Simulation summary

Formula & Space group & Functional & Remark & E$_{mix}$ (ref. SrHfO$_3$ and SrZrO$_3$, both I4/mcm) [meV/atom] \\
\hline
Sr2HfZrO6 & I4/m & MACE-MPA-0 (machine-learned potential) & doubtful: the cell and its end members may not have kept one structure & 0.895 \\